According to r2SCAN+rVV10, Pb₉O₄Br₁₀(100) surface (P4/n) (Pb-terminated, with Br beneath) has a computed Eg(surface) of 3.10 eV. At the HSE06 level, Cr₂NiCuO₈(112) surface (C2/m) (O-terminated, with 2 O, O and Cr beneath, from the bulk band edges) shows an electron affinity (EA) of 5.83 eV. At the r2SCAN with HSE06 band edges level, the point defect N_{O} in MgBaO₂ (Cmcm) (site 4c at 0 0.69 0.25) shows a ZPL position for hole capture by a center of charge -1 of 2.59 eV, a Franck-Condon shift dFC for capture of a hole by a center of charge -1 of 0.89 eV, an avg. phonon energy (h⁺ capture at q = -1) of 44 meV, a Huang–Rhys factor S (lower bound, hole capture, q = -1) of 20.1, a ΔEb (classical, nonradiative hole capture, q = -1) of 0.81 eV and an Eem (radiative h⁺ capture, initial charge -1) of 1.70 eV. According to r2SCAN, ZnPtEr(001) surface (Pnma) (Er-terminated, with Pt beneath) has a surface energy γ of 1.55 J m-2.